At the r²SCAN+D3(BJ) level, SnTiSe4 (C2) shows a formation enthalpy of -0.8 eV/atom.
According to MN15-L, NaMgYI6 (P312) (in the NaMgBiI6 lattice) has an electron band mass of 0.74 m0.
According to PBEsol, Rb3NbSeTe3 (R3m) has an electron band mass of 0.96 m0.
At the EAM (force field) level, Ni4Cu3 (I4/mmm) (+1.5% biaxial (001) strain at constant perpendicular cell length) shows a ΔE vs. the undeformed cell of 5.440 meV per atom and an average of the two in-plane principal stresses (tension taken as positive) of 4.894 GPa.
At the rev-vdW-DF2 level, FeTaTe3 (P21/m) (without spin polarization) shows a unit-cell parameter a of 7.434 Å, a lattice parameter b of 3.547 Å, a c-axis length of 10.12 Å, a mass density of 8.202 g cm⁻³ and a ⟨dNN⟩ of 2.624 Å.
According to r2SCAN, Hf6FeGa2 (P-62m) (at 8 GPa) has a cell volume per atom of 18 A^3/atom.
According to PBEsol, Sr2AlNbO6 (C2/m) (in the Sr2TiNbO6 lattice) has a bulk modulus B of 141 GPa.
At the r2SCAN level, 6H-SiC (P63mc) (remark: doubtful: the k-points may have missed a band edge, or a crossing of bands) shows an electron band mass of 0.59 m0. Experimentally, it has an electron mass of 0.69 m_e (6H).
According to HSEsol, AgAu2Al3In (Amm2) has a cell volume per atom of 17 A^3/atom.
According to TPSS, K2CaBr4 (I4/mmm) has a cell volume per atom of 39 A^3/atom.
At the optPBE-vdW level, LuAu3As2 (C2/m) (in the LaAu3As2 lattice) shows a computed band gap Eg of 0.0 eV.
At the HSE06 level, ordered CaZr0.5Ti0.5N2 (P4mm) shows a mass density of 3.908 g cm⁻³, a ⟨dNN⟩ of 2.057 Å, a unit-cell parameter a of 3.850 Å, a c-axis length of 7.889 Å and a mean radius of the first coordination shell around the calcium site of 2.951 Å.
At the r2SCAN level, HfIr6Sn (Cmmm) (Cmmm order) shows a cell volume per atom of 15 A^3/atom.
According to PBEsol+DMFT, FeCo3Au3 (Cm) (-3% strain applied along the [100] axis) has a computed band gap Eg of 0.0 eV.
According to PBEsol, MnS (P42/mnm) (at a pressure of 5 GPa) has a hole conductivity effective mass (directional harmonic mean) of 1.350 m0 and a highest spin moment of any atom of 3.292 μB. As measured, MnS (α, Fm-3m) at ambient pressure has an ordered moment of 5 μB (for Mn, 4.2 K).
At the HSEsol level, CoPSe (P21/c) (at a pressure of 3 GPa) shows a computed band gap Eg of 0.9 eV.